First-principles data

| crystal | system | theory | remark | energy required to break the bond at T = 0 K [eV] |
|---|---|---|---|---|
| gas-phase dissociation MgCp(CF3) → Mg(CF3) + Cp | - | PBE0-D3(BJ)//ωB97X-D3(BJ) | not checked against measurements | 3.50 |
| gas-phase dissociation Mg(EtCp)(NH2) → Mg(NH2) + EtCp | - | CCSD(T)//ωB97X-D3(BJ) | not checked against measurements | 3.58 |
| gas-phase dissociation Nb(O)HEt2 → Nb(O)HEt + C2H5 | - | PBE0-D3(BJ)//ωB97X-D3(BJ) | not checked against measurements | 2.76 |
| gas-phase dissociation Co(CO)2(NO)(py) → Co(CO)2(py) + NO | py: pyridine | B2GP-PLYP-D3(BJ)//ωB97X-D3(BJ) | not checked against measurements; spin-contaminated | 2.10 |